{"formula": "Si-Si bond cleavage in Si(NH2)3-SiH3 by HF2⁻ in aqueous solution (Si-rich SiN_x cluster model)", "case": "3 additional explicit H₂O, etchant at 1 mol L⁻¹, associative reaction path", "xc": "DLPNO-CCSD(T)/CBS//B3LYP-D4 plus ωB97M-V/SMD solvation", "remark": "this method missed its lab check; probably overstates the barrier, as another protonated group would leave first; a lower path may exist", "ΔG‡ at 25 °C (maximum rise in G from the reactants or any prior minimum) [kJ mol⁻¹]": 70.4, "log10 of the pseudo-first-order Eyring rate constant per bond in s⁻¹ at 25 °C and 1 mol/L etchant": 0.5}
{"formula": "Si nitride Si-N bond cleavage by HF2⁻ (Si(OH)3-NH2 cluster, aqueous phase)", "case": "1 further explicit water, [etchant] = 1 M, associative path, not the lowest found", "xc": "ωB97M-V/SMD//B3LYP-D4", "remark": "this method missed its lab check; with so few waters the barrier may be far off; ωB97M-V's Si-N barriers are far below those from measured etch rates", "ΔG‡ at 25 °C (maximum rise in G from the reactants or any prior minimum) [kJ mol⁻¹]": 49.4}
{"formula": "oxidation of the Si–Si bond in the silicon cluster model Si(SiH3)(OH)2-SiH3 by ClO⁻ in aqueous solution", "case": "one-step oxidation pathway at c_etchant = 1 M, model with 3 additional explicit H₂O", "xc": "ωB97M-V/SMD//B3LYP-D4", "remark": "this method missed its lab check; only the oxidant's O transfer was searched, and its Cl transfer may be much faster", "ΔG‡ at 25 °C (maximum rise in G from the reactants or any prior minimum) [kJ mol⁻¹]": 39.6, "log10 of the pseudo-first-order Eyring rate constant per bond in s⁻¹ at 25 °C and 1 mol/L etchant": 5.9, "common logarithm of the per-bond second-order rate constant k2 in L mol⁻¹ s⁻¹ (Eyring theory, 25 °C, infinite dilution)": 5.9}
{"formula": "aqueous-phase water attack that breaks the Si-O bond of the Si oxynitride model cluster Si(NH2)2(OH)-OSiH3", "case": "3 further explicit waters, in pure water, a second alternative to the lowest path found, associative path", "xc": "r²SCAN-D4/SMD//B3LYP-D4", "remark": "this method missed its lab check", "ΔG‡ at 25 °C (maximum rise in G from the reactants or any prior minimum) [kJ mol⁻¹]": 64.6}
{"formula": "the aqueous cleavage of the Si-O bond of Si(OH)3-OAl(OH)3⁻ (a cluster model of a silicate of Al) by HF", "case": "3 further explicit waters, etchant at 1 mol/L, an alternative to the lowest path found, associative path", "xc": "PBE0-D3(BJ)/SMD//B3LYP-D4", "remark": "this method missed its lab check; the metal has fewer neighbors than in many solids, so may react far more easily than its film; the metal may hold too few waters; forms with a further bridge, which can be much lower, were left out", "ΔG‡ at 25 °C (maximum rise in G from the reactants or any prior minimum) [kJ mol⁻¹]": 69.3}
{"formula": "cleavage of the Al–P bond by aqueous OH⁻ in the Al(OH)2(H2O)-PH2 cluster model of AlP", "case": "extra explicit H2O: 3, etchant: 1 mol/L, reaction type: hydrolysis", "xc": "ωB97M-V/SMD//B3LYP-D4", "remark": "this method missed its lab check; the metal has fewer neighbors than in many solids, so may react far more easily than its film; the metal may hold too few waters; ωB97M-V's barriers on metals are below measured ones", "ΔG‡ at 25 °C (maximum rise in G from the reactants or any prior minimum) [kJ mol⁻¹]": 30.7, "log10 of the pseudo-first-order Eyring rate constant per bond in s⁻¹ at 25 °C and 1 mol/L etchant": 7.4}
{"formula": "the aqueous cleavage of the Si-O bond of Si(CH2NH2)(OH)2-OSiH3 (a cluster model of a low-k film or a silane's monolayer) by HF with H3O⁺", "case": "3 further explicit waters, etchant at 1 mol/L, its parts already together, associative path", "xc": "ωB97M-V/SMD//B3LYP-D4", "remark": "this method missed its lab check", "ΔG‡ at 25 °C (maximum rise in G from the reactants or any prior minimum) [kJ mol⁻¹]": 26.4, "base-10 logarithm of the per-bond Eyring rate in s⁻¹ at 25 °C and a pre-associated etchant concentration of 1 mol L⁻¹": 8.2}
{"formula": "Ge–Ge bond-breaking reaction between water and GeH2(OH)-GeH3 (a cluster representing germanium) under aqueous conditions with H3PO4 as the assisting species", "case": "adduct-free direct pathway, 1 M etchant, 3 added explicit waters", "xc": "LC-ωPBE-D3(BJ)/SMD//B3LYP-D4", "remark": "this method missed its lab check; ωB97M-V's barriers for Ge and SiGe are far above those from measured etch rates", "ΔG‡ at 25 °C (maximum rise in G from the reactants or any prior minimum) [kJ mol⁻¹]": 166.9, "log10 of the pseudo-first-order Eyring rate constant per bond in s⁻¹ at 25 °C and 1 mol/L etchant": -16.5}